Calculated properties

Ti4SnN2O [P-6m2], neutral Ti vacancy (6-fold site), 32-atom cell; HSE06; DOS within ~0.4 eV of E$_F$: 0.408 states/eV per atom
orthorhombic Cu$_2$O$_3$Sr [Cmmm], Li dopant on a Cu site (LiCu), 1-in-12 replacement; r2SCAN+SOC; DOS within ~0.4 eV of E$_F$: 0.289 states/eV per atom
tetragonal MoNb$_6$Ru [I4/mmm], Ir dopant on a Ru site (IrRu), 1-in-4 replacement; r2SCAN+SOC; DOS within ~0.4 eV of E$_F$: 0.673 states/eV per atom
Ti4TaV3C4 [R3m], neutral V vacancy, 24-atom cell; HSE06; DOS within ~0.4 eV of E$_F$: 0.458 states/eV per atom
BaAlP2O8 [P-3m1], Te substituting for P, 16.7% Te; AM05; DOS within ~0.4 eV of E$_F$: 0.508 states/eV per atom
hexagonal Ni$_6$P$_4$Sc [P$\bar{6}$m2]; TASK; DOS within ~0.4 eV of E$_F$: 0.474 states/eV per atom
tetragonal Al$_5$HfNi [P4/mmm]; r2SCAN; DOS within ~0.4 eV of E$_F$: 0.358 states/eV per atom
tetragonal C$_3$Mo$_8$P [P422]; HSE06; DOS within ~0.4 eV of E$_F$: 0.517 states/eV per atom
Zr3Rh2PdAl3 [P31m], Co substituting for Rh, 1 in 6; r2SCAN+SOC; DOS within ~0.4 eV of E$_F$: 0.467 states/eV per atom
tetragonal As$_5$In$_8$N$_3$ [I$\bar{4}$m2], Si dopant on an As site (SiAs) (site 1 of 2), 1-in-10 replacement; HSE06; DOS within ~0.4 eV of E$_F$: 0.134 states/eV per atom
tetragonal Pd$_6$PtRh [P4/mmm]; HISS; DOS within ~0.4 eV of E$_F$: 0.975 states/eV per atom
hexagonal NbSe$_8$TiW$_2$ [P$\bar{6}$m2]; r2SCAN; DOS within ~0.4 eV of E$_F$: 0.324 states/eV per atom